Mo2N (I41/amd), Cu on N's site / optB86b-vdW on r²SCAN geometries (remark: not checked against measurements; the host's order may not be its lowest; the perfect host can distort, which makes this less sure) / solution energy of Cu relative to bulk Cu and N2: 4.62 eV
dissociation of [Ce(SO4)(H2O)7]⁺ into [Ce(SO4)(OH)(H2O)6] and H⁺ in aqueous solution, ligand, in any protonation state: sulfate / LC-ωPBE-D3(BJ)/SMD//B3LYP-D4 with no outer waters and a literature proton hydration energy (remark: the same calculation in ωB97M-V/SMD missed its lab check; the method's mean absolute error on like measurements is 4.1 log units) / pKa (25 °C): 11.7
bare TiN(100) versus amorphous Si3N4 with 4.3 NH2 and 4.3 NH per nm², initial uptake of bis(ethylcyclopentadienyl)ruthenium after the inhibitor pyrrole (100 Pa; a full layer wherever it stays), precursor at 10 Pa / transition-state theory on optB88-vdW//r²SCAN+rVV10 (no better than guessing on published processes) (remark: r2SCAN+rVV10 missed its lab check on sticking probabilities; first steps on ideal surfaces, not a film's selectivity; one patch of a glass that a learned potential made; the limits are for a further step that takes 1 s or no time; the slab has a lower form; this approach missed its lab check on selectivity; uptake on Si3N4 is rough; uptake on TiN(100) is rough) / lower limit of log10 of the uptake rate on TiN(100) over that on Si3N4 at 150 °C: -11.9 / lower limit of log10 of the uptake rate on TiN(100) over that on Si3N4 at 250 °C: -12.0 / lower limit of log10 of the uptake rate on TiN(100) over that on Si3N4 at 350 °C: -12.1 / upper estimate of the log10 relative uptake rate, TiN (100) versus Si3N4, at 150 °C: -4.4 / upper estimate of the log10 relative uptake rate, TiN (100) versus Si3N4, at 250 °C: -3.4 / upper estimate of the log10 relative uptake rate, TiN (100) versus Si3N4, at 350 °C: -2.8
clean α-Al2O3(0001) surface, C atom (bonded to 3 H and C; 2.5 Å above the adsorbate-free surface's top heavy atom; one of 2 alike) of intact adsorbed AlEt3, surface coverage 0.73 nm⁻² / r²SCAN+rVV10 (remark: at best metastable, as a reacted form is lower) / shortest C–H bond length: 1.09 Å / largest bond length d(C–H): 1.12 Å / C–C bond length: 1.54 Å